DFT results

According to r²SCAN, a Ga atom (bonded to 4 O; 3.96 Å from the defect) at an O vacancy (charge 0; the missing O was bonded to 1 In, 1 Ga and 2 Zn; nearest metals In at 1.5 Å, Ga at 1.8 Å, Zn at 2.2 Å, Zn at 2.7 Å and Ga at 3.5 Å) in amorphous InGaZnO4 quenched at 3 K/ps (remark: such values missed their lab check; a learned potential made the glass; includes a lasting rearrangement of the glass) has a ⁷¹Ga quadrupole coupling C_Q (eQV_zz/h) of -13.3 MHz and an EFG tensor asymmetry of 0.89.